DFT results

With r2SCAN+rVV10//rev-vdW-DF2, we obtain for Mo(NH₂)Cl₂* → Mo(NH)Cl₂* + H* on the Mo/N-terminated β-Mo₂N(001) surface (remark: the same calculation in rev-vdW-DF2 missed its lab check) an activation energy (Ea) relative to the adsorbed reactant state of 1.71 eV.
With harmonic transition-state theory on optB88-vdW//rev-vdW-DF2, we obtain for the reaction cyclo[CH2CH2CH2CH2CH]* → cyclo[CH2CH2CH2CHCH]* + H* on Si-terminated ZrSi2(021) (axes c < a < b) (remark: the same calculation in rev-vdW-DF2 missed its lab check on barriers) a log10 kf(200 °C) in s⁻¹ of -1.3, a log10 kf(300 °C) in s⁻¹ of 1.1, a log10 kf(400 °C) in s⁻¹ of 2.8 and a log10 of the reverse rate coefficient in s⁻¹ per surface site at 300 °C, for unit coverages of the reacting species of 2.1.